Simulation summary

According to GW (G₀W₀@LDA), cubic BTO (Pm-3m) (input space group Pmmm, No. 47) has a calculated minimum direct energy gap of 3.262 eV. Experiment gives it a band gap of 3.41 eV (thermal gap from high-temperature equilibrium conductivity (above 600 C), conductivity minimum vs PO2).
According to PET-MAD-S 1.6 (machine-learned potential), RuPdZnPb (P4mm) has a volume per atom of 16.3 Å3/atom.
According to HSE06@PBE, ordered Sb2Se0.5Te2.5 (P1) has a calculated electronic band gap of 0.34 eV.
At the PET-OMat-S (machine-learned potential) level, WTiSi2 (Imm2) (+1% uniaxial deformation along [001]) shows a volume per atom of 14.8 Å3/atom.
At the revPBE level, rutile hafnia (remark: doubtful: it includes the strain energy of another functional's geometry) shows a formation energy per atom of -3.25 eV atom⁻¹. When HfO2 (monoclinic, P21/c) is measured, the formation enthalpy is -1144.7 kJ/mol (298 K).
At the rigid-ion Morse (force field) level, ordered Mg0.2Zn0.8O (C2/m) (-1% isotropic strain within the (001) plane) shows a strain energy of 2.178 meV/atom and an average in-plane stress (tensile positive) of -3.884 GPa.
According to PBEsol, InGa2N3 (P3m1) has a formation energy per atom of -0.35 eV atom⁻¹.
At the LDA level, CoPtPdMn (Pmmm) (-2.4% uniaxial deformation along [010]) shows a DOS near E_F (about ±0.4 eV) of 1.217 states/eV per atom and a maximum spin magnetic moment on a single atom of 3.340 μB.
At the PBEsol level, Cd2Zn3S5 (R3m) shows a calculated electronic band gap of 1.37 eV.
At the PBEsol level, Nb4SbAsN2 (Pc) shows a DOS near E_F (about ±0.4 eV) of 0.512 states/eV per atom.
According to SCAN, ZrGe (zirconium monogermanide) (Fm-3m) has a volume per atom of 20.0 Å3/atom.
At the WC level, Cu2ZnZrS4 (I-42m) (-0.75% uniaxial strain along [001]) shows a calculated electronic band gap of 1.12 eV.
According to PW91, CsLuCl4 (R-3m) has a calculated electronic band gap of 4.81 eV.
At the r²SCAN+D3(BJ) level, CuTe (Fm-3m) shows a calculated density of 7.982 g/cm³, an average nearest-neighbor distance ⟨d_NN⟩ of 2.709 Å, a cell length a of 5.418 Å and a shortest Cu nearest-neighbor distance of 2.709 Å. Experimentally, CuTe (Pmmn) has a density of 7.1 g/cm³.
According to LAK, cubic SrVO3 (Pm-3m) (spin-unpolarized) has a DOS near E_F (about ±0.4 eV) of 0.354 states/eV per atom and a ΔE with respect to the FM-initialized state of 117.1 meV per V atom.
At the PBE level, TaInSe2 (P-6m2) (+3% shear strain between [0001] and [1-100]) shows a DOS near E_F (about ±0.2 eV) of 0.456 states/eV per atom, an avg. Fermi velocity v_F of 4.477 10⁵ m/s, a strain energy of 0.273 meV/atom and a shear stress τ of 0.103 GPa.
According to PBEsol, Li2TaNbO6 (R3) (+2.4% biaxial strain in the (0001) plane) has a volume per atom of 10.9 Å3/atom.
According to GFN1-xTB (tight binding), Ga3AlO6 (Cm) (+1.6% uniaxial strain along [010]) has a strain energy of 1.482 meV/atom and a uniaxial stress σ (positive in tension) of 2.651 GPa.
According to rev-vdW-DF2, Ge4SSe2Te (Pm) (+1% [010] uniaxial strain, lateral dimensions fixed) has a harmonic mean of the directional hole effective masses of 0.638 m_0, a strain energy of 0.546 meV/atom and a uniaxial stress σ (positive in tension) of 0.822 GPa.
According to PBEsol, CaHf2Pb2 (P4/nmm) has a volume per atom of 27.4 Å3/atom.
At the PBE level, Mg3SeTe2 (P3m1) shows a calculated minimum direct energy gap of 1.806 eV.
At the PBE level, Mg2Cd2TeSe3 (R3m) shows an electron effective mass of 0.11 m_0.
According to HSE06, a 2D form of GeBiSbTe4 (uniaxial strain ε_yy = +1%, y in-plane and ⊥ shortest lattice vector) (remark: doubtful) has an ionization potential (IP) of 5.50 eV.
At the WC level, Hf2TiC3 (P2/m) shows a DOS near E_F (about ±0.4 eV) of 0.151 states/eV per atom.